Calculated properties

Compound & Space group & Case & Method & Remark & Result \\
\hline
AlInSc$_4$ & P$\bar{6}$m2 & - & HSE06 & doubtful: it includes the strain energy of another functional's geometry & formation energy per atom -0.4 eV per atom \\
post-perovskite calcium metastannate & - & - & r2SCAN0 & - & calculated lowest direct bandgap 5.502 eV \\
Ag$_5$YBa$_2$S$_6$ & C2/m & -0.5% equibiaxial strain in (010) & GAM & - & calculated VBM–CBM gap 1.6 eV \\
H$_3$F$_2$ & P1 & at a pressure of 3 GPa & HSE06+BSE & - & binding energy of the lowest zero-momentum exciton 2.597 eV; excitation energy of the lowest-lying bright excitonic state 8.393 eV; refractive index at 589 nm including excitonic effects 1.400 \\
Ge4SSeTe2 & R-3m & - & PET-MAD-S 1.6 (machine-learned potential) & - & formation energy per atom -0.1 eV per atom \\
Cu$_3$BaO$_4$ & Cmmm & uniaxially strained by +3% along [001] & HSE06 & doubtful & magnetization M 0.1 μ_B/atom \\
Al$_3$GaAs$_3$Sb & P3m1 & -1.2% equibiaxial strain in (0001) & PBEsol & - & lowest ω$_{opt}$(Γ) (< 0 if imaginary) 41.26 cm^-1 \\
ZrY$_2$N$_3$ & P$\bar{3}$m1 & at a pressure of 8 GPa & HSE06 & - & atomic volume 13 Å³/atom \\